{"compound": "tetragonal BaO2(100) surface", "space_group": "#139", "system": "film 15.1 angstroms in thickness", "method": "HSE12", "calculated smallest direct gap [eV]": 3.625}